DFT results

We ran HSE06 on a magnesium–oxygen divacancy in magnesium monoxide (MgO) (charge +1, spin 1/2, about C4v symmetry, nucleus: O with 5 Mg at 2.14 to 2.24 Å, with the most spin) and found that its isotropic hyperfine interaction with the oxygen-17 nucleus is -45.9 MHz, its uniaxial hyperfine constant b of the oxygen-17 nucleus (A∥ = a + 2b) is -118 MHz, its ¹⁷O quadrupolar coupling constant C_Q is -14.9 MHz, its η_EFG is 0.00, its N↑ − N↓ in the atom's Voronoi cell is 0.798 electrons and its s-orbital spin population in the atom's PAW sphere is 0.012 electrons.
We ran ωB97M-V//ωB97X-D3(BJ) on gas-phase PH2Cl fragmenting into PH2 and atomic chlorine (remark: not checked against measurements) and found that its energy required to break the bond at T = 0 K is 3.38 eV.
We ran HSE06 on hydrogen-occupied oxygen vacancy (one H) in a-In-Ga-Zn-O, metal atomic ratio In:Ga:Zn = 3:2:1 (23 sampled electron trap sites, E_F at the CBM) (remark: a learned potential made the glass; not checked against measurements) and found that its fraction of sites where charge state +1 has the lowest formation energy is 100 %.
We ran r2SCAN on polar orthorhombic (Pca21) ZrO2 with Ti on 12.5% of the cation sites (stress-free, one quasi-random Zr28Ti4O64 cell, uniform polarization reversal with the polar and spacer layers swapping roles) (remark: not checked against measurements; another path to the same state is lower) and found that its energy barrier for polarization reversal is 31.8 meV per formula unit.